crystal; symmetry; case; theory; remark; result
lutetium-doped HfO2, antipolar orthorhombic phase (Pbca), 6.25% of cation sites doped, 1.56% of oxygen sites vacant as compensation; -; clamped to the polar phase's (111) plane at -2% biaxial strain, in its own lowest orientation, one quasi-random Hf30Lu2O63 cell; r²SCAN; not checked against measurements; "short lattice constant of the pseudocubic cell 4.981 angstrom; intermediate edge length of the pseudocubic cell 5.055 angstrom; largest of the three pseudocubic cell lengths 5.201 angstrom"
alpha-Al2O3; R-3c; C on O's site next to Ca on Al's site, charge +1; r²SCAN; -; "net Bader charge of one oxygen atom located 2.7 Å from the center of the defect, for the lower-valued of 2 kinds of site there -1.68 e; O QTAIM charge (single atom, 2.7 Å from the defect centre, higher-valued of 2 site types there) -1.62 e; Q_O (Bader, single atom at r = 2.8 Å from the defect centre) -1.64 e; mean Bader charge per atom for 2 O atoms lying 2.9 Å from the defect center -1.68 e; Q_O (Bader, single atom at r = 3.0 Å from the defect centre) -1.69 e; Q_O (Bader, single atom at r = 3.2 Å from the defect centre) -1.62 e"
product complex of the gas-phase protolysis RuOF4 + HN(CH3)2 → RuO(N(CH3)2)F3 + HF; -; singlet; r2SCAN-D4//ωB97X-D3(BJ); not checked against measurements; ΔH(298 K) relative to separated reactants -137.9 kJ mol⁻¹
alpha-quartz O2Si; P3_221; As–Ga defect pair (As_Si–Ga_Si), charge -1, spin 1/2, about C1 symmetry, nucleus: O with 1 Si at 1.62 Å and 1 As at 1.84 Å, 1.84 Å from the atom with the most spin; DD-PBE0 on HSE06 geometries; this charge is never the stable one; "¹⁷O Fermi contact term -128 MHz; anisotropic part b of the ¹⁷O hyperfine interaction (A∥ = a_iso + 2b) -41.2 MHz; ¹⁷O quadrupole coupling constant -5.89 MHz; integrated spin magnetization in the atom's Voronoi volume 0.235 electrons"
Ge dangling-bond defect of the Ge_2O≡Ge type near the interface of HfO2 on Ge(001); -; 0.4 Å into the Ge from interface 2, the lower (001) face of Ge against HfO2, total charge 0, reaction: among the atoms of Ge-H + HF, a step that breaks Ge-H, O-Hf, Hf-O, O-H and Hf-F and forms Ge-F, Hf-O and H-H; r2SCAN+rVV10; "one path at one site in one model; an end point may not be fully relaxed; may include a change elsewhere in the stack; the path dips below its start; not checked against measurements"; E_rel of the initial state (ref. charge-neutral passivated site alone and free HF) -1.36 eV
Al2MgO4 spinel; -; O-site Si (Si_O); r2SCAN with HSE06 band edges; an unsure finite-size correction; "E_ZPL (hole capture, initial charge +3) 3.99 eV; lattice reorganization energy λ (h⁺ capture, initial q = +3) 1.98 eV; average vibrational quantum for hole capture by a center of charge +3 61 meV; lower-bound estimate of the Huang–Rhys parameter S for hole trapping in charge state +3 32.5; classical barrier for nonradiative hole capture in charge state +3 0.51 eV; FWHM at 300 K of the luminescence from hole capture by a centre of charge +3 0.90 eV"
MgZnO2 (Pmc21) with Ce on 12.5% of the Mg sites (2.6×10²¹ cm⁻³); -; ordered alloy, periodic array of neutral dopants, at the undoped r2SCAN lattice, no spin-orbit coupling; TASK on r2SCAN geometries; the same calculation in HSE06 missed its lab check; "calculated shift in band-gap energy when the undoped host is given as many electrons, balanced by a uniform positive background charge -0.184 eV; blue shift of the absorption edge of the undoped host at the same electron concentration in jellium 1.350 eV; electron effective mass from the plasma frequency (undoped host in jellium, same n) 0.593 m₀; bare plasma energy of the jellium-doped host at the same electron density 2.48 eV"
non-crystalline In–Ga–Zn oxide with [In]:[Ga]:[Zn] = 3:1:2; -; "Ga atom (bonded to 4 O; 3.14 Å from the defect) at an O vacancy with one H 2.8 Å away (charge -1; as H on metal; the missing O was bonded to 2 In, 1 Ga and 1 Zn; the metals nearest to the vacant site are In at 1.5 Å, In at 2.1 Å, Zn at 2.2 Å, Ga at 2.2 Å and Ga at 3.4 Å)"; HSE06 on r2SCAN geometries; "such values missed their lab check; a learned potential made the glass; metals trap two of the electrons, and in HSE06 such forms are almost never as stable as charge +1"; ⁷¹Ga quadrupolar coupling constant C_Q -16.0 MHz
beta-N4Si3; -; Si-site Rh (Rh_Si), charge -2, spin 3/2, about Cs symmetry; r2SCAN on HSE06 geometries; -; "total net spin on nitrogen atoms 0.82 electrons; total net spin on rhodium atoms 2.02 electrons; total net spin on silicon atoms 0.17 electrons"
amorphous SiO2 network averaging 1/6 OH group per Si atom (model stoichiometry Si36O75H6); -; one Cl2 molecule, at one cell's bottleneck, in a ring of 11 Si and 11 O atoms, centred 2.07 Å from the nearest atom of the undisturbed glass, closest contact Cl to O 2.68 Å; r2SCAN+rVV10; "the glass is a bond-switching model; counted from a lower form of the glass; a lower path may be missing"; "hop distance over the barrier 2.1 angstrom; maximum displacement of any glass atom between the initial and final states of the hop 0.9 angstrom; E_TS − E(shallower site) for that single hop at coarser settings 0.29 eV; single-hop migration barrier from the deeper site (coarser settings) 0.37 eV"
H–I bond cleavage in adsorbed HI, leaving H* and I*, on Mo5Si3(110) with Si termination; -; -; RPBE//rev-vdW-DF2; -; E_TS relative to the gas-phase reactant 0.23 eV
a Si dangling bond (backed by two N and one O) with added SH near the interface of Si4O5N2 on Si(001); -; 4.1 Å into the amorphous Si4O5N2 from interface 1; HSE06; one site in one model; total spin magnetic moment (q = 0) 0.00 μ_B
polar orthorhombic HfO2; Pca2_1; Al–F defect pair (Al_Hf–F_O), charge +1, spin 1/2, on the O site with 3 Hf at a mean 2.10 Å, about C1 symmetry, nucleus: Al with 5 O at 1.88 to 1.98 Å, part of the defect, 1.89 Å from the atom with the most spin; r2SCAN on HSE06 geometries; "a lower, rearranged state exists; the electron may be partly the host's own"; "²⁷Al quadrupolar coupling constant 10.7 MHz; integrated spin magnetization in the atom's Voronoi volume -0.011 electrons"
polar Pca2_1 HfO2(111) slab between the (0001) faces of two ruthenium electrodes shorted together; -; 6 cation planes thick, hcp Ru strained to fit the film, abrupt single-domain model, polarization counted from cubic fluorite, with 1/2 O removed and 1/2 F added for each outermost cation at its top interface, polarized toward the top interface; LDA on r2SCAN+rVV10 geometries; not checked against measurements; n-type Schottky barrier shift at the top interface with respect to the stoichiometric case -0.11 eV
HfO2/SiO2 on Si(001); -; "O atom (bonded to 3 Hf at 1.97 to 2.08 Å; 3.0 Å from the defect's centre; 0.6 Å into the amorphous HfO2 from the SiO2/HfO2 interface nearest the channel's upper face) at an O vacancy (charge +2; 1.6 Å into the amorphous HfO2 from the SiO2/HfO2 interface nearest the channel's upper face) in a stack"; r2SCAN ΔSCF on HSE06 geometries; "atoms' shifts narrowly missed their lab check; one small model of the interface; includes a wider rearrangement of the stack; atoms move off their sites; the defect has rebonded away from its first site; a final state kept from drawing electrons into an empty level; includes this model's interface dipole; not converged with the cell's size"; O 1s core-level shift relative to the mean binding energy inside the defect-free amorphous SiO2 on the channel's upper face -0.86 eV
amorphous phase of As2Se3; -; reaction As-Se + HF → As-F + H-Se of one molecule with one As-Se bond, at one 2.41 Å bond picked for a low transition state, with the attacked As bonded to 3 Se, and the leaving Se to 2 As at an angle of 89° to the bond; r2SCAN+rVV10; "this method missed its lab check on reaction energies; a learned potential made the glass"; "reaction free energy (25 °C, 1 bar of each gas) 0.51 eV; reaction free energy (400 °C, 1 bar of each gas) 1.03 eV; reaction free energy (900 °C, 1 bar of each gas) 1.68 eV"
an isolated pair of neutral Tc and Re atoms; -; lowest electronic state found, head-on collision, by centre-of-mass energy; scalar-relativistic Hartree-Fock; "not checked against measurements; lacks spin-orbit coupling, which matters here"; "closest-approach distance at 10 eV 1.682 angstrom; closest-approach distance at 30 eV 1.414 angstrom; closest-approach distance at 100 eV 1.166 angstrom"
the aqueous cleavage of the Si-C bond of Si(OSiH3)2(OH)-CH3 (a cluster model of a low-k organosilicate) by NH2O⁻; -; 3 further explicit waters, etchant at 1 mol/L, associative path; ωB97M-V/SMD//B3LYP-D4; "this method missed its lab check; B3LYP-D4 and ωB97M-V disagree, so the saddle may be misplaced"; "gas-phase ΔE_el part of the activation Gibbs energy at 25 °C 134.1 kJ mol⁻¹; implicit solvation term in ΔG‡ (25 °C) 3.9 kJ mol⁻¹; zero-point energy contribution to the Gibbs free energy of activation at 25 °C -5.4 kJ mol⁻¹; thermal enthalpy component of the free energy barrier at 25 °C -7.6 kJ mol⁻¹; -TΔS term in the Gibbs free energy barrier at 25 °C 21.6 kJ mol⁻¹"
RuO(OH) adsorbed on the Al/Ru termination of RuAl(110); -; -; r2SCAN+rVV10//rev-vdW-DF2; "the same calculation in rev-vdW-DF2 missed its lab check; the slab's lower magnetic state isn't used"; formation energy relative to Ru(s), H2O(g) and H2(g) 0.24 eV
Li+Y co-substituted rocksalt ZnO (cation-site fractions: 25% Li, 25% Y); -; stress-free, one quasi-random Zn24Li12Y12O48 cell; r2SCAN+rVV10; -; crystal volume per cation-sublattice site 21.55 Å³
bare Ir(111); -; "surface Ir atom (bonded to 9 Ir, and to C of the adsorbate; level with the adsorbate-free surface's top heavy atom) beside intact adsorbed (1,3-cyclohexadiene)(methylcyclopentadienyl)iridium, coverage 0.98 per nm²"; r2SCAN on r2SCAN+rVV10 geometries; partly dissociated, with a bond stretched by over 18%; "Bader atomic charge q(Ir) in the electronic ground state 0.06 e; Bader charge on core-ionised Ir, counting the hole's positive charge -0.12 e"
reactant complex of the gas-phase insertion TaH3Cp2 + SiF2 → TaH2(SiHF2)Cp2; -; singlet; ωB97M-V//ωB97X-D3(BJ); not checked against measurements; ΔH(298 K) relative to separated reactants -50.9 kJ mol⁻¹
NTi; Fm-3m; C interstitial (C_i), most stable site, C takes a site of N and pushes that atom out, C next to 1 N, host N displaced off the lattice sites, C taken from diamond; r²SCAN; not checked against measurements; solution energy E_sol excluding zero-point energy 5.62 eV
the aqueous reaction HF + GeH(OH)(SiH3)2 → H2O + GeHF(SiH3)2; -; undissociated molecules at 1 mol/L in pure water, no explicit solvent; DLPNO-CCSD(T)/CBS//B3LYP-D4 plus ωB97M-V/SMD solvation; "checked against only a few measurements; the continuum hydrates HF too weakly"; reaction Gibbs energy Δ_rG at 25 °C -27.7 kJ mol⁻¹
hexagonal GaN; -; B–Ga defect pair (B_Ga–Ga_i), charge 0, spin 1/2, about Cs symmetry, nucleus: B with 1 N at 1.32 Å and 2 Ga at 2.00 to 2.02 Å, part of the defect, 1.32 Å from the atom with the most spin; r2SCAN on HSE06 geometries; -; "¹¹B quadrupolar coupling constant C_Q 4.62 MHz; integrated spin magnetization in the atom's Voronoi volume 0.198 electrons"
reaction Ti(N(CH3)2)3Cp(g) + 4 SiH2I2(g) → TiSi2(s) + CpH(g) + 2 SiI4(g) + 3 CH3NCH2(g) + 5 H2(g); -; -; ωB97M-V with measured sublimation enthalpies and rev-vdW-DF2's formation energy of the solid; this method missed its lab check; enthalpy change of the reaction at 298 K 2.94 eV
gas-phase oxidative addition Ru(chd)(CO)2 + HF → RuH(chd)F(CO)2; -; chd: 1,3-cyclohexadiene; ωB97M-V//ωB97X-D3(BJ); this method missed its lab check on transition metals' reaction enthalpies; "ΔH of reaction at 298 K -31.5 kJ mol⁻¹; free enthalpy of reaction Δ_rG at 100 °C and 1 bar 16.2 kJ mol⁻¹; free enthalpy of reaction Δ_rG at 200 °C and 1 bar 29.2 kJ mol⁻¹; free enthalpy of reaction Δ_rG at 300 °C and 1 bar 42.1 kJ mol⁻¹; free enthalpy of reaction Δ_rG at 400 °C and 1 bar 54.9 kJ mol⁻¹"
vacancy-compensated Y-doped ZrO2 (monoclinic, P21/c) with 12.5% Y on cation sites and 3.12% vacancies on O sites; -; clamped to the polar phase's (001) plane at 0% biaxial strain, in its own lowest orientation, one quasi-random Zr28Y4O62 cell; r2SCAN+rVV10; "not checked against measurements; a more distorted form of the stress-free polar phase is lower"; relative energy with respect to the ferroelectric Pca2_1 film -23.7 meV per formula unit
zinc-blende SiGe; F-43m; B on Ge's site next to a vacancy of Ge, an ordered alloy, net spin 0 μB at charge -1 and 1 μB at charge -2, in a metastable form at charge -1; HISS; "the same atoms are lower as another defect; the spin is unsure; the pair isn't bound at some charges; such values missed their lab check"; "photon energy of vertical emission on electron capture at charge -1, if radiative 0.35 eV; vertical defect-to-conduction-band transition energy, initial charge -2 0.77 eV; E_em^vert (h⁺ capture, initial q = -2) 0.58 eV; vertical valence-band-to-defect transition energy, initial charge -1 1.00 eV"
Mo3Al; Pm-3n; Ni migration by the vacancy mechanism, on Mo's site, paired with a vacancy of Mo, rich limits set by the pure elements or spontaneous vacancies, ignoring other compounds; r²SCAN; "this method missed its lab check; an upper bound; diffusion in real samples may be far faster"; "E_a for diffusion, equilibrium c_v, Mo-rich 5.78 eV; E_a for diffusion, equilibrium c_v, Al-rich 5.43 eV"
Zr in place of one Ir atom 0.6 Å below the Si-terminated IrSi(011) surface; -; axes b < a < c, Zr relaxes off the site; r2SCAN+rVV10 on rescaled rev-vdW-DF2 geometries; "the same calculation in rev-vdW-DF2 missed its lab check on pure metals; reference state: a whole plane shifted sideways, so it may depend on the slab's size"; energy change on moving the impurity to this site from an equivalent site 3.5 Å below the surface -0.28 eV
amorphous phase of InGaZnO4; -; reaction In-O + H2S → In-SH + H-O of one molecule with one In-O bond, at one 2.19 Å bond picked as typical, with the attacked In bonded to 6 O, and the leaving O to 4 In at angles of 108°, 112° and 139° to the bond; transition-state theory on r2SCAN+rVV10; "not checked against measurements; a learned potential made the glass; other bonds change too; the attacked bond doesn't fully break; no tunnelling or back reaction"; "decadic logarithm of the kinetic prefactor in s⁻¹ with the zero-point vibrational term at 25 °C 13.4; decadic logarithm of the kinetic prefactor in s⁻¹ with the zero-point vibrational term at 400 °C 13.3; decadic logarithm of the kinetic prefactor in s⁻¹ with the zero-point vibrational term at 900 °C 13.3"